Calculated properties

Calculations on the (010) surface of HfIrAl2 in Cmcm (4.8 Å film) with GGA-PBEsol yield an average DOS within approximately ±0.2 eV of the Fermi level of 0.993 states/eV per atom.

With r2SCAN+SOC, we obtain for HfPdAs in P-62m an average DOS within approximately ±0.2 eV of the Fermi level of 0.592 states/eV per atom.

With GGA-PBEsol, we obtain for Ba2Sr3Pd in Immm an average DOS within approximately ±0.2 eV of the Fermi level of 0.989 states/eV per atom, a G_VRH of 8.94 GPa, a modulus of elasticity (Hill average) of 22.10 GPa, a Poisson's ratio (Voigt–Reuss–Hill average) of 0.237, a polycrystalline longitudinal elastic wave velocity vl of 2.622 km s⁻¹ and a vt (polycrystal) of 1.540 km s⁻¹.

Calculations on a (001)-oriented surface of BaIrP in Cmce (d_slab = 11.5 Å) with GGA-PBEsol yield an average DOS within approximately ±0.2 eV of the Fermi level of 0.940 states/eV per atom.

Calculations on Mg5Ni in P4/mmm with r2SCAN+rVV10 yield an average DOS within approximately ±0.2 eV of the Fermi level of 0.394 states/eV per atom.

With HSE, we obtain for a (010)-oriented surface of BaRh2Si2 in P21/c (d_slab = 10.0 Å) an average DOS within approximately ±0.2 eV of the Fermi level of 0.331 states/eV per atom.

Calculations on a (001)-oriented surface of MgY2 in Cmcm (d_slab = 10.8 Å) with GGA-PBEsol yield an average DOS within approximately ±0.2 eV of the Fermi level of 1.429 states/eV per atom.

With DFT-LDA, we obtain for a (110)-oriented surface of Sn2MnTe4 in C2/m (d_slab = 11.7 Å) an average DOS within approximately ±0.2 eV of the Fermi level of 0.435 states/eV per atom, a near-EF spin polarization of 17.03 % and a max. atomic spin moment ms of 3.574 μ_B.